Calculated properties

Within DFT (r2SCAN), the tetragonal Li2BeGeO4(101) surface (space group #82) (remark: may be polar) is found to have a surface formation energy of 1.37 J/m².
Within r2SCANh, triclinic Mg15CdGa8P8N32 (space group #1) is found to have a net magnetization of 0.00 μ_B/atom.
Within r2SCAN+rVV10, the tetragonal ZnGa2SiAs4(211) surface (space group #121) is found to have a surface formation energy of 0.96 J/m².
monoclinic CoSi31B16P16 (space group #5) was studied in DFT (r2SCAN), where its E_form equals -0.17 eV atom⁻¹.